Computed values

| Crystal | System | Functional | qB(reacting Ru, TS) from Bader charge analysis [e] | qB(reacting C, TS) from Bader charge analysis [e] | qB(reacting H, TS) from Bader charge analysis [e] |
|---|---|---|---|---|---|
| pristine Ru(0001) | reaction Ta(NMe2)5 → C10H29N5Ta* + H* (by C-H scission; Ta(NMe2)5 = pentakis(dimethylamido)tantalum) at a full inhibitor layer of bis(dimethylamino)dimethylsilane (bound by SiMe2(NMe2)2 → SiC6H17N2* + ½ H2; 1.9 per nm²), less one molecule per cell,, 1.57 nm² cell | r2SCAN+rVV10 | 0.05 | 0.27 | -0.08 |